DFT results

Q: What does r²SCAN on HSE06 geometries give for Ru_Al in wurtzite AlN (defect charge -1, total spin 1, approximate point group C3v) (remark: the ground state is unsure)?
A: The net spin magnetization summed over all Al sites is 0.15 electrons, the net spin magnetization summed over all N sites is 0.42 electrons and the net spin magnetization summed over all Ru sites is 1.43 electrons.

Task: estimate the r²SCAN+rVV10 result for a single Ag adatom at a close-packed step of fcc Co(100) (remark: this method missed its lab check on metal adatoms).
Answer: E_ad at the lower side of the step edge (isolated-atom reference, negative = stable) -3.266 eV

Task: estimate the PBEsol ΔSCF on HSE06 geometries result for an Al atom (bonded to 4 O at 1.77 to 1.90 Å and 1 F at 1.96 Å; bonded to the added F; 1.8 Å into the amorphous Al2O3 from the interface at the Ga face (0001) of Al0.25Ga0.75N) at a Ga dangling bond (backed by three N) with added F (charge 0; 0.2 Å into the Al0.25Ga0.75N from the interface at the Ga face (0001) of Al0.25Ga0.75N) in a stack of Al2O3/Al0.25Ga0.75N(0001) stack (remark: atoms' shifts narrowly missed their lab check; one small model of the interface; the glass has partly ordered; the frozen core made Al's shifts 12% off in test molecules; includes this model's interface dipole).
Answer: Al 2p XPS chemical shift relative to the average binding energy inside defect-free Al0.25Ga0.75N 1.10 eV, initial-state (IS) core-level shift ΔE_IS of Al 2p, with the mean binding energy inside the defect-free Al0.25Ga0.75N taken as zero 0.43 eV and final-state contribution to the Al 2p binding-energy shift relative to the mean line inside defect-free Al0.25Ga0.75N 0.67 eV

Task: estimate the transition-state theory on r²SCAN+rVV10 with RPBE's prefactor result for a single Pd adatom at a square-microfacet (A-type) step on the Ni(111) surface (remark: this method missed its lab check on barriers).
Answer: hop-over (roll-over) step-descent rate per path at 25 °C 0.90 s⁻¹, hop-over (roll-over) step-descent rate per path at 100 °C 260 s⁻¹, hop-over (roll-over) step-descent rate per path at 250 °C 170000 s⁻¹ and hop-over (roll-over) step-descent rate per path at 400 °C 6e+06 s⁻¹

Q: What does harmonic transition-state theory on RPBE//rev-vdW-DF2 give for the reaction Rh(CH2CHCH2)(CO)2* → Rh(CO)2* + CH2CHCH2* on Si-terminated MnP-type RhSi(011) (axes b < a < c) precovered with 12.6 H per nm² (1.58 nm² cell) (remark: the layer rearranges into a higher form than its reference, and a lower one may exist; the surface itself rearranges; only an estimate, as no saddle converged; may be too fast, as any rise to the separated fragments isn't counted; the reactant is unbound in this method, so this means little)?
A: The log10 of the forward rate coefficient in s⁻¹ at 200 °C is 11.2, the log10 of the forward rate coefficient in s⁻¹ at 300 °C is 11.7 and the log10 of the forward rate coefficient in s⁻¹ at 400 °C is 12.1.

Q: What does r²SCAN+rVV10 give for Ir/Re(0001) (single adatom)?
A: The nearest-neighbor Re distance at the saddle point of the minimum-barrier hop is 2.39 Å, the vertical distance above the clean surface's outermost atom at the saddle of the minimum-barrier hop is 1.84 Å, the Bader charge in the transition state (TS) of the easiest hop is -0.63 e and the unsigned Hirshfeld spin moment of the adatom in the transition state for the easiest hop is 0.29 Bohr magnetons.

Q: What does HISS give for the carbon interstitial (C_i) in the vicinity of the SiO2–4H-SiC(1-100) interface (1.0 Å deep in a-SiO2 from interface 2, coordination 1 C + 3 Si (q = +2), 1 C + 2 Si (q = -2)) (remark: one site in one model; a metastable level in HSE06; includes a wider rearrangement of the stack; the defect moves or rebonds away from this site; not converged with the cell's size; the same calculation in HSE06 missed its lab check)?
A: The +1/0 CTL referenced to the 4H-SiC VBM is 0.42 eV.

Q: What does r²SCAN give for the (v_In + Y_In) complex in zinc blende InP (space group F-43m, No. 216) (most stable configuration on the diffusion path) (remark: a rival form or path lies close; an unsure charge correction; this method missed its lab check)?
A: The Ω_rel for q = -3 with E_F at the valence-band maximum is -9.9 Å3 and the relaxation volume in charge state -3 with the Fermi level at the conduction band minimum is -50.9 Å3.

Task: estimate the LDA on r²SCAN+rVV10 geometries result for the Mo/o-ZrO2/Mo stack in short circuit ((001)-oriented Pca2_1 film, (110)-oriented metal) (8 cation planes thick, bcc Mo strained to fit the film, abrupt single-domain model, polarization counted from cubic fluorite, with 1/2 F added for each outermost cation at its top interface, polarized toward the top interface) (remark: not checked against measurements; includes any change in the interface's reconstruction).
Answer: energy change from the stoichiometric interface (relative to F2 at 0 K, uncorrected) -4.29 eV per F added

Q: What does HSE06 give for the (v_Ge + Bi_Ge) complex in diamond-cubic Ge (at the measured lattice, charge -2, spin 1/2, about Cs symmetry, nucleus: Ge with 3 Ge at 2.47 to 2.52 Å, with the most spin, mean of 2 alike) (remark: probably depends on the cell's size; sensitive to the k-mesh)?
A: The Voronoi atomic spin population ρ is 0.163 electrons, the s contribution to the site's PAW-sphere spin magnetisation is 0.037 electrons and the integrated p spin density inside the atomic PAW sphere is 0.068 electrons.

Q: What does HSE06-D3//r²SCAN+rVV10 give for ZnEt2 adsorbed on hydroxylated α-Al2O3(0001), with 5.1 terminal OH and 5.1 bridging OH per nm² (associative (non-dissociative) adsorption at 0.73 nm⁻²) (remark: not checked against measurements)?
A: The binding energy to the surface (negative if bound) is -0.74 eV.

Q: What does HSE06 give for a dangling bond on a Si atom with two Si-Ge bonds and one Si-O bond near the interface of a HfO2/SiO2 gate stack on Si0.75Ge0.25(001) pseudomorphically strained to Si (0.4 Å into the Si0.75Ge0.25 from interface 4, the lower (001) face of Si0.75Ge0.25 against SiO2, total charge 0, reaction: Si• + HF → Si-F + H) (remark: one path at one site in one model; the released atom ends up bonded, not free; an end point may not be fully relaxed; more than one step, with one saddle converged; not checked against measurements)?
A: The back-reaction barrier, E_b,rev is 2.65 eV.

Q: What does r²SCAN on HSE06 geometries give for the (Cu_i + Si_Hf) complex in monoclinic HfO2 (space group P21/c, No. 14) (0 charge state, S = 1/2, symmetry close to C1)?
A: The net spin magnetization summed over all Cu sites is 0.36 electrons, the net spin magnetization summed over all Hf sites is 0.04 electrons, the net spin magnetization summed over all O sites is 0.32 electrons and the net spin magnetization summed over all Si sites is 0.28 electrons.

Q: What does HSE06 at r²SCAN's lattice give for the (Li_i + Li_Zn) complex in wurtzite ZnO (charge 0, Cs symmetry, local vibrational mode: the 2nd highest of 8, shared by the defect's Li and Li) (remark: its lab check passed, but had no case like this; the structure may be metastable in r2SCAN)?
A: The harmonic wavenumber is 654 cm^-1.

Task: estimate the r²SCAN result for an O atom (bonded to 1 In and 2 Ga; 3.20 Å from the defect) at an O vacancy (charge +2; the missing O was bonded to 1 In and 2 Ga; nearest metals Ga at 1.7 Å, Ga at 2.3 Å, In at 2.5 Å, Ga at 3.0 Å and Ga at 3.2 Å) in amorphous In-Ga-O with In:Ga = 1:5 (remark: not checked against measurements; a learned potential made the glass; without the cell's charged background, about 0.2 eV higher per unit of positive charge; with the core hole its sign may differ).
Answer: O 1s BE shift (initial state only) vs. mean O BE of the defect-free film -0.73 eV and O 1s binding energy shift in the initial-state approximation, relative to the same atom without the defect -0.38 eV

Q: What does r²SCAN ΔSCF give for a Ga atom (neighbours O at 1.77, 1.78 and 1.78 Å; nearest metal Ga at 2.88 Å; 2.45 Å from the defect) at an O vacancy (charge +2; the missing O was bonded to 3 Ga; nearest metals Ga at 2.1 Å, Ga at 2.4 Å, Ga at 2.5 Å, In at 3.2 Å and Ga at 3.3 Å) in amorphous In-Ga-O with In:Ga = 1:2 (remark: not checked against measurements; a learned potential made the glass; without the cell's charged background, about 0.2 eV higher per unit of positive charge)?
A: The ΔE_B(Ga 2p) with respect to the pristine-film Ga average is 1.00 eV.

Task: estimate the LDA on r²SCAN+rVV10 geometries result for a metal–ferroelectric–metal stack (P4mm PbZr0.5Ti0.5O3 (001) film, CoAl (001) electrodes with Co termination, short-circuited) (16 cation planes thick, ending in (Zr,Ti)O2 below and PbO above, ordered alloy, CsCl-type CoAl strained to fit the film, abrupt single-domain model, polarized away from the top interface) (remark: the same calculation in HSE06 missed its lab check; sensitive to spin; a band edge is near the Fermi level in r2SCAN+rVV10, so carriers may spill into the film).
Answer: electron barrier height for polarization directed away from the interface 1.25 eV, conduction-band offset from the electrode Fermi level (P toward the interface) 0.00 eV, hole Schottky barrier height with polarization pointing away from the interface 1.11 eV and hole Schottky barrier height with polarization pointing toward the interface 2.35 eV

Q: What does RPBE on rescaled r²SCAN geometries give for the Mn_Ir + H_i defect complex in Ir (space group Fm-3m, No. 225) (108-site supercell, pair separation 1.76 Å, 3 common host neighbors, H coordinated by 3 Ir) (remark: not checked against measurements)?
A: The binding energy (positive for attraction) is 0.054 eV.

Q: What does TASK give for a regular O atom (as a self-trapping site) near the interface of amorphous Al2O3 on amorphous InGa3Zn2O8 (1.9 Å from interface 2 in a-Al2O3, coordinated by 2 Al) (remark: one site in one model; shallow levels aren't counted)?
A: The Fermi-level-independent charge state in the band gap of amorphous InGa3Zn2O8 is 0.00 e.

Q: What does HSE06 on r²SCAN geometries give for an O atom (bonded to 1 In and 2 Zn; 3.53 Å from the defect) at an O vacancy holding one H (charge -1; as H on metal; the missing O was bonded to 1 In, 1 Ga and 1 Zn; nearest metals Ga at 1.5 Å, Zn at 1.9 Å, In at 2.0 Å, Zn at 3.4 Å and Zn at 3.7 Å) in amorphous multicomponent oxide with In, Ga and Zn cations in a mole ratio of 2:1:2 (remark: such values missed their lab check; a learned potential made the glass; it may ionize in a larger cell; metals trap two of the electrons, and in HSE06 such forms are almost never as stable as charge +1)?
A: The ¹⁷O QCC (C_Q) is 4.91 MHz.

Q: What does ωB97X-D3(BJ) give for the gas-phase oxidative addition Mo(EtCp)2 + H2 → MoH2(EtCp)2?
A: The interatomic distance across the former H–H bond in the product is 2.04 Å, the Mayer BO of the ruptured H-H bond at the product geometry is 0.00, the interatomic distance R(Mo-H) of the newly created bond in the product is 1.67 Å and the Hirshfeld charge at the Mo center of the product is 0.35 e.

Task: estimate the PBEsol result for a random distribution of Rh on the Ti sublattice of TiSi2 (space group Fddd, No. 70) (concentration 36% on the titanium sublattice, 11.9 per 100 sites overall).
Answer: N(E_F) 0.35 states/(eV atom)

Q: What does r²SCAN on HSE06 geometries give for the (v_Ga + In_Ga) complex in wurtzite GaN (charge -1, spin 1, about Cs symmetry, nucleus: Ga with 4 N at 1.92 to 1.95 Å, 1.93 Å from the atom with the most spin, mean of 2 alike) (remark: the isotropic part lacks core polarization; in a test radical the isotropic part was over 25% off the all-electron value)?
A: The Fermi contact term for ⁶⁹Ga is -49.3 MHz and the axial hyperfine coupling constant b of ⁶⁹Ga (with A∥ = a + 2b) is 1.64 MHz.

Task: estimate the optB88-vdW//rev-vdW-DF2 result for CH3C(O)2CHC(CH3)O(ad) → acac(ad) + O(ad) on platinum (111) (acac: acetylacetonate) (remark: the same calculation in rev-vdW-DF2 missed its lab check).
Answer: barrier height from the adsorbed reactant to the transition state 0.67 eV

Q: What does HSE06 on r²SCAN geometries give for an O atom (bonded to 1 In, 1 Ga and 2 Zn; 2.53 Å from the defect) at interstitial H (charge -1; as H on metal; nearest metals Zn at 1.7 Å, Ga at 1.8 Å, In at 2.6 Å, Ga at 3.0 Å and Zn at 3.0 Å) in amorphous multicomponent oxide with In, Ga and Zn cations in a mole ratio of 2:1:3 (remark: such values missed their lab check; a learned potential made the glass; usually not the lowest form at this charge)?
A: The ¹⁷O QCC (C_Q) is -2.43 MHz.

Task: estimate the r²SCAN result for an O atom (bonded to 2 Ga and 1 Zn; 2.62 Å from the defect) at interstitial H (charge -1; as H on metal; nearest metals Zn at 1.7 Å, Ga at 1.7 Å, Ga at 3.2 Å, Ga at 3.3 Å and Ga at 3.4 Å) in amorphous Ga-Zn-O with Ga:Zn = 2:1 (remark: not checked against measurements; a learned potential made the glass; usually not the lowest form at this charge; includes a lasting rearrangement of the glass; without the cell's charged background, about 0.2 eV higher per unit of positive charge; with the core hole its sign may differ).
Answer: O 1s BE shift (initial state only) vs. mean O BE of the defect-free film -0.41 eV and O 1s binding energy shift in the initial-state approximation, relative to the same atom without the defect -0.38 eV

Task: estimate the HSE06 result for Ni_La in A-type La2O3 (charge -1, spin 1, about C3v symmetry, nucleus: La with 7 O at 2.33 to 2.80 Å, 3.32 Å from the atom with the most spin, mean of 3 alike) (remark: hardly checked against measurements for such a metal; the isotropic part lacks core polarization).
Answer: smallest-magnitude principal value of the HFC tensor A(¹³⁹La) -0.75 MHz, intermediate-magnitude principal value of the ¹³⁹La hyperfine tensor -1.25 MHz and eigenvalue of the ¹³⁹La hyperfine interaction tensor with the largest absolute value -1.56 MHz

Task: estimate the rev-vdW-DF2//r²SCAN+rVV10 result for the SF6/Cu2O(111) adsorption system with a bare substrate (coverage 0.81 per nm², reacted: split into SF3 (unbound) and 3 × F (on Cu), 3 S-F bonds opened) (remark: not checked against measurements; other products may be lower).
Answer: reaction energy for chemisorption from the gas, with reaction at the surface (negative = exothermic) -2.47 eV

Task: estimate the PW6B95-D3(BJ)//ωB97X-D3(BJ) result for the oxidative addition reaction MoBr4 + CH3CH2I → Mo(C2H5)Br4I in the gas phase (remark: the same calculation in ωB97M-V missed its lab check on transition metals' reaction enthalpies).
Answer: enthalpy of reaction at 298 K 102.8 kJ mol⁻¹

Task: estimate the HSE06-D3(BJ)//r²SCAN+rVV10 result for the reaction O-H* + SiH3(NsBu2) → O-SiH2(NsBu2)* + H2 (first ligand exchange; NsBu2 = di-sec-butylamido) on OH-terminated α-cristobalite SiO2(101) with 4.9 OH nm⁻² as single silanols (A_cell = 1.63 nm²) (remark: r2SCAN+rVV10 missed its lab check on barriers).
Answer: barrier height ΔE‡ referenced to the adsorbed reactant state 1.56 eV, transition-state energy relative to the separated reactants 0.76 eV, reverse barrier from the adsorbed products 2.30 eV and overall activation energy (maximum energy increase from any state to any later state, including desorption) 1.56 eV

Task: estimate the r²SCAN result for an O atom (bonded to 1 In, 1 Ga and 1 Zn; 2.84 Å from the defect) at an O vacancy holding one H (charge -1; as H on metal; the missing O was bonded to 1 In and 2 Zn; nearest metals Zn at 1.8 Å, Zn at 2.0 Å, In at 2.1 Å, In at 3.3 Å and Ga at 3.4 Å) in amorphous multicomponent oxide with In, Ga and Zn cations in a mole ratio of 3:1:2 (remark: not checked against measurements; a learned potential made the glass; it may ionize in a larger cell; metals trap two of the electrons, and in HSE06 such forms are almost never as stable as charge +1; without the cell's charged background, about 0.2 eV higher per unit of positive charge; with the core hole its sign may differ).
Answer: O 1s BE shift (initial state only) vs. mean O BE of the defect-free film -0.01 eV and O 1s binding energy shift in the initial-state approximation, relative to the same atom without the defect 0.05 eV

Q: What does transition-state theory on RPBE with r²SCAN+rVV10's prefactor give for Si/Ta(100) (single adatom) (remark: the same calculation in r2SCAN+rVV10 missed its lab check on barriers; the prefactor is assumed, and may be tenfold off)?
A: The k_ex per path, adatom ↔ surface atom (T = 25 °C) is 2.2e-27 s⁻¹, the k_ex per path, adatom ↔ surface atom (T = 100 °C) is 1.9e-19 s⁻¹, the k_ex per path, adatom ↔ surface atom (T = 250 °C) is 2.3e-10 s⁻¹ and the k_ex per path, adatom ↔ surface atom (T = 400 °C) is 2.4e-05 s⁻¹.